Simulation summary

At the r²SCAN level, a Mo_Ta center in trirutile VTa2O6 (substituted fraction x = 1/8) (remark: not the ground state) shows a cell parameter a of 4.757 Å, a c of 9.062 Å, a mean dopant-site bond length (CN = 6) of 2.045 Å and a ΔV_atom/V_atom of -1.155 %.

According to HSE06, a P_O center (site 1 of 3) in titanite-type CaGe2O5 (space group C2/c) (substituted fraction x = 1/20) has a cell parameter a of 6.651 Å, a cell parameter along the b axis of 8.932 Å, a c of 7.184 Å, a mean dopant-site bond length (CN = 2) of 2.247 Å and a ΔV_atom/V_atom of 5.681 %.

According to r²SCAN, MgBa2F6 (space group P-3m1) has a cell parameter a of 5.747 Å and a c of 4.491 Å.

According to r²SCAN, a Zr_Hf center in Ta2HfN (space group P4/nmm) (substituted fraction x = 1/8) has a cell parameter a of 3.292 Å, a c of 11.18 Å, a mean dopant-site bond length (CN = 5) of 2.328 Å and a ΔV_atom/V_atom of 0.226 %.

According to r²SCAN, a Te_Sn center in antiperovskite SnSr3O (substituted fraction x = 1/8) has a cell parameter a of 5.142 Å, a mean dopant-site bond length (CN = 12) of 3.715 Å and a ΔV_atom/V_atom of -0.329 %.

At the PBEsol level, Sn5AlGe8Te14 (space group Cm) (middle dopant–dopant configuration) shows a cell parameter a of 14.71 Å, a cell parameter along the b axis of 8.495 Å, a c of 25.22 Å and a shortest Al–Al distance of 7.488 Å.

According to r²SCAN, ordered Ta0.75Nb0.25W (space group Pmmm) has a cell parameter a of 3.227 Å, a cell parameter along the b axis of 4.558 Å and a c of 9.130 Å.

According to rVV10, a P_S center (site 4 of 4) in V2WTaS8 (space group P-6m2) (substituted fraction x = 1/24) has a cell parameter a of 3.264 Å, a c of 24.27 Å, a mean dopant-site bond length (CN = 3) of 2.451 Å and a ΔV_atom/V_atom of -0.139 %.

At the r²SCAN level, NiPdK2H6 (space group P-3m1) shows a cell parameter a of 5.607 Å, a c of 4.981 Å, a density ρ of 3.053 g cm⁻³, a mean nearest-neighbour distance of 1.868 Å and a shortest interatomic distance of 1.586 Å.

At the r²SCAN level, Ga7AuLa2 (space group P-4m2) shows a cell parameter a of 4.412 Å and a c of 10.45 Å.

According to r²SCAN, a Br_S center (site 3 of 3) in AlTiLa3S7 (space group P6_3) (substituted fraction x = 1/14) has a cell parameter a of 10.15 Å, a c of 6.305 Å, a mean separation between the doped site and its nearest neighbour (NN) of 2.502 Å and a ΔV_atom/V_atom of 0.403 %.

At the r²SCAN level, an As_Te center in MgTe (space group F-43m) (substituted fraction x = 1/16) shows a cell parameter a of 6.438 Å, a mean dopant-site bond length (CN = 4) of 2.589 Å and a ΔV_atom/V_atom of -1.262 %.

At the r²SCAN level, a Pt_Co center in IrCoLa (space group Imma) (12.5% Pt doping) shows a cell parameter a of 5.216 Å, a cell parameter along the b axis of 5.473 Å, a c of 7.433 Å, a mean dopant-site bond length (CN = 6) of 2.723 Å and a ΔV_atom/V_atom of 1.468 %.

At the r²SCAN level, ordered Cd0.75Zn0.25Se (space group Amm2) shows a cell parameter a of 4.242 Å, a cell parameter along the b axis of 8.514 Å and a c of 12.06 Å.

According to r²SCAN, a Bi_Sn center in SnCuHf (space group I4/mmm) (substituted fraction x = 1/10) has a cell parameter a of 4.023 Å, a c of 13.95 Å, a mean dopant-site bond length (CN = 9) of 2.864 Å and a ΔV_atom/V_atom of 0.737 %.

According to r²SCAN, O substituting for N in HfTi3C2N2 (space group R-3m) (1 in 8) has a cell parameter a of 3.095 Å, a c of 30.18 Å, a mean dopant-site bond length (CN = 6) of 2.231 Å and a ΔV_atom/V_atom of 0.247 %.